r²SCAN gives BaSr2Ca5 (space group Pbam) a magnetization M of 0.0 μB/atom.
r²SCAN gives V2Co2Ir (space group P4/mbm) a heat of formation of -0.2 eV per atom.
r²SCAN+rVV10 predicts that Pu2ScK3S6 (space group C2/m) has a m_e* along b of 13 mₑ.
r²SCAN+rVV10 gives PaTlCsCl6 (space group P-31c) a V/N of 35 A^3/atom.
r²SCAN+rVV10 predicts that Ba3P4 (space group Fdd2) has an elastic shear modulus of 21.4 GPa, an elastic modulus of 54.5 GPa, a Poisson's coefficient ν of 0.27, a ρ of 4.26 g cm⁻³, a bulk modulus under hydrostatic loading of 39.5 GPa and an elastic anisotropy (universal index) of 0.24.
r²SCAN+rVV10 predicts that C12H16K2MgN12O16 (space group C2/m) has a Mg quadrupolar coupling magnitude of 3.08 MHz and a highest ν_NQR(Mg) of 0.902 MHz.
r²SCAN+U predicts that V(OH)3 (space group P-1) has a V/N of 8 A^3/atom.
r²SCAN gives GaNi3La2Si4 (space group P-4m2) a V/N of 17 A^3/atom.
r²SCAN+rVV10 gives C7H6ClNO3S (space group P21/c) a N 2p electron count per atom (filled states) of 1.8, a N 2p-band center vs. VBM (occupied states) of -8.26 eV, a S 3p electron count per atom (filled states) of 2.7, a S 3p-band center vs. VBM (occupied states) of -4.88 eV, a Cl 3p electron count per atom (filled states) of 5.1 and a Cl 3p-band center vs. VBM (occupied states) of -2.62 eV.
r²SCAN predicts that Ag2SrBa2 (space group P4/mbm) has a Fermi-level density of states of 0.64 per eV per atom.
r²SCAN+rVV10 gives Cs6VAs4 (space group P63mc) an electric field gradient (EFG) V_zz at vanadium nuclei of 0.10 ×10²¹ V/m², an electric field gradient asymmetry η at the vanadium nucleus of 0.17, a V quadrupolar coupling magnitude of 0.123 MHz and a highest ν_NQR(V) of 0.026 MHz.
r²SCAN predicts that CuPt3Co2 (space group P4/mmm) has a plasma frequency of 6.49 eV, a square root of the mean-square Fermi velocity of 5.73 ×10⁵ m/s, a ρ_0λ product of 8.08 ×10⁻¹⁶ Ω m², a smallest intraband plasma frequency of 5.73 eV, a maximum plasma frequency of 6.84 eV and a ρ × λ (best axis) of 6.94 ×10⁻¹⁶ Ω m².